At the LDA level, TlGa2P3 (I-4m2) shows an incompressibility of 78 GPa.
According to PBE, magnesium metasilicate (Cm, monoclinic) has an electron band mass of 0.43 m_e.
At the PBEsol level, CdInAlO4 (R3m, rhombohedral) (-2% axial strain in the [11-20] direction) shows a strain energy of 2.230 meV/atom and a uniaxial stress (tension positive) of -2.858 GPa.
According to r2SCAN, sodium bismuth sulfide (R-3m, rhombohedral) (remark: without LO-TO splitting) has a highest phonon wavenumber at q = 0 (without LO–TO splitting) of 258 1/cm.
At the rSCAN level, Ta2WMoP4 (P3m1) (remark: doubtful: it includes the strain energy of another functional's geometry) shows a formation energy per atom of -0.79 eV per atom.
At the LDA+SOC level, Ge3Si8C (Cm) (-4.5% uniaxial strain along [100], other dimensions held) shows a DOS within ~0.4 eV of E_F of 0.091 states/eV per atom.
According to PBE+D3(BJ), In4GaP2Sb3 (R3m) (+1.6% uniaxial strain along [0001]) has a V/N of 30.5 Å³ per atom.
At the PBEsol level, RuCuTi2 (P4/mmm, tetragonal) shows a DOS within ~0.2 eV of E_F of 0.954 states/eV per atom, a mean magnitude of the group velocity on the Fermi surface of 2.691 10⁵ m/s, an arithmetic mean of the Voigt and Reuss shear moduli of 66.00 GPa, a Hill Young's modulus E_H of 176.6 GPa, a c11 of 278.6 GPa and a c12 of 148.9 GPa.
At the PBEsol level, AgLi3H8N4 (I-4, tetragonal) shows an electron band mass of 0.52 m_e.
At the HSE06 level, a free-standing 2D crystal of cadmium chloride shows a calculated VBM–CBM gap of 5.26 eV.
According to GLLB-SC, InGaO3 (R3c, rhombohedral) (+3% equibiaxial strain in (0001), other strain components zero) (remark: doubtful) has a direction-averaged hole mass m_h (harmonic mean) of 1.975 m_e.
At the PBEsol level, Sr2HfTiO6 (Fm-3m) (+0.8% biaxial strain in the (001) plane) shows a V/N of 12.9 Å³ per atom.
At the rev-vdW-DF2 level, SnSiS2Se2 (P2/m, monoclinic) (fixed SnGeS2Se2 cell) (remark: without LO-TO splitting) shows a highest phonon wavenumber at q = 0 (without LO–TO splitting) of 397 1/cm.
At the BLYP level, RuCoSi4 (P4/mmm, tetragonal) shows a DOS within ~0.2 eV of E_F of 0.421 states/eV per atom.
At the PBEsol+SOC level, Zr2AlN MAX phase shows a DOS at the Fermi level of 0.388 states/eV per atom.
At the PBEsol level, InBAlN3 (P21, monoclinic) (uniaxially strained by -3.6% along [010], zero transverse strain) shows a strain energy of 15.78 meV/atom and a uniaxial stress (tension positive) of -14.11 GPa.
Experiment gives ZnSe (F-43m) a static permittivity of 9.1 (cubic, 300 K). According to PBEsol, zinc-blende ZnSe (F-43m) (remark: doubtful) has a static ε_r of 10.4.
According to r2SCAN, a free-standing 2D crystal of Mo3S4Se2 (+0.5% in-plane biaxial strain) (remark: doubtful) has a VBM depth below vacuum of 6.14 eV.
According to vdW-DF-cx, CsCl-type cobalt aluminide has a V/N of 11.3 Å³ per atom.
At the HSE06@PBE level, LuAgZnP2 (P3m1, trigonal) (-1% axial strain in the [0001] direction) shows a calculated VBM–CBM gap of 0.97 eV.
According to PET-OMat-S (machine-learned potential), HfZrTi2Si4 (Pmmm, orthorhombic) has a V/N of 16.4 Å³ per atom.
According to HSE06, TaVO5 (P21/m) (on the lattice of TaNbO5) has a calculated VBM–CBM gap of 2.24 eV.
According to PBEsol, GaInAl2N4 (P2/m, monoclinic) has a Debye characteristic temperature from elastic data of 738.6 K.
According to MEAM (force field), L10 FePt (P4/mmm) (+0.5% biaxial strain in the (001) plane) has a wavenumber of the lowest-lying optical phonon at the Brillouin zone centre (negative if imaginary) of 174.8 1/cm.